Calculated properties

InAl7P4As4 (Pm, no. 6), substitutional Si on the P site (site 2 of 4), 1 in every 16 substituted / r²SCAN / substitution energy 2.80 eV
Pd13Ag3 (Amm2), Au substituting for Pd (site 5 of 7), 1 in 26 / HSE06 (remark: doubtful: it includes the strain energy of another functional's geometry) / substitution energy -0.23 eV
ScZrSi (P31m), Ge substituting for Si (next to 6 Sc and 3 Zr), 1 in 18 / r2SCAN-L (remark: doubtful: it includes the strain energy of another functional's geometry) / substitution energy -0.11 eV
huntite-type TmAl3B4O12, substitutional N on the O site (site 1 of 3), 1 in every 24 substituted / SevenNet-l3i5+D3(BJ) (machine-learned potential) / substitution energy 5.39 eV
Ta2Co (I4/mcm, no. 140), substitutional Mg on the Co site, 1 in every 8 substituted / r2SCAN+rVV10 / substitution energy 3.14 eV
β-Si3N4 (P63/m, no. 176), substitutional Li on the Si site, 1 in every 18 substituted / SevenNet-l3i5 (machine-learned potential) / substitution energy 6.78 eV
Hg2ZnTe3 (I-4m2, no. 119), substitutional Sb on the Te site (next to 4 Hg), 1 in every 15 substituted / N12 / substitution energy 1.07 eV
In3Al3PAs5 (P1), N substituting for P, 1 in 4 / r²SCAN / substitution energy 0.90 eV
Zr5P2S4 (R-3m, no. 166), substitutional Se on the P site, 1 in every 6 substituted / r²SCAN (remark: doubtful: it includes the strain energy of another functional's geometry) / substitution energy 0.42 eV
trigonal Na3InCl6, substitutional Te on the Cl site, 1 in every 24 substituted / HSE06 / substitution energy 3.01 eV
Cu2Ga2SeTe3 (C2), Hg substituting for Ga, 1 in 8 / PBEsol+D3(BJ) (remark: doubtful: it includes the strain energy of another functional's geometry) / substitution energy 0.81 eV
Hf3Si2 (P4/mbm, no. 127), substitutional Y on the Hf site (6-fold site), 1 in every 18 substituted / PET-MAD-S 1.6 (machine-learned potential) / substitution energy 0.70 eV
Ba2GeSe4 (P21/m), Pb substituting for Ge, 1 in 4 / BLYP (remark: doubtful: it includes the strain energy of another functional's geometry) / substitution energy 0.87 eV
Mn3ZnC2 (P63/mmc, no. 194), substitutional Ni on the Mn site (3-fold site), 1 in every 24 substituted / r²SCAN / substitution energy 0.74 eV
stannite Cu2ZnGeS4, substitutional Ru on the Cu site, 1 in every 8 substituted / r²SCAN / substitution energy 2.09 eV
TiW7 (P4/mmm, no. 123), substitutional vanadium on the Ti site, 1 in every 4 substituted / GAM (remark: doubtful: it includes the strain energy of another functional's geometry) / substitution energy -0.08 eV
Lu2ScAlO6 (C2/m, no. 12), substitutional Ti on the Sc site, 1 in every 4 substituted / r2SCAN+D3(BJ)-ATM / substitution energy 1.74 eV
Ba2RuFeO6 (Fm-3m), S substituting for O, 1 in 24 / TM (remark: not the ground state; doubtful: it includes the strain energy of another functional's geometry) / substitution energy 3.25 eV
Ag2Cu (P4/nmm, no. 129), substitutional Pd on the Ag site (13-fold site), 1 in every 16 substituted / PET-OMAD-S (machine-learned potential) / substitution energy -0.41 eV
LiIO3 (P3), Co substituting for Li, 1 in 6 / WC (remark: doubtful: it includes the strain energy of another functional's geometry) / substitution energy 3.88 eV
zinc blende BeS (F-43m, no. 216), substitutional Te on the Be site, 1 in every 27 substituted / PBEsol / substitution energy 6.21 eV
La5Ni2Sb (Fmmm, no. 69), substitutional Bi on the Sb site, 1 in every 4 substituted / PET-OMat-S (machine-learned potential) / substitution energy 0.56 eV
Nb3B2 (P4/mbm, no. 127), substitutional Br on the B site, 1 in every 12 substituted / PET-OMat-S (machine-learned potential) / substitution energy 4.32 eV
Ni3In (P63/mmc), Mg substituting for Ni, 1 in 18 / r²SCAN (remark: doubtful) / substitution energy -0.05 eV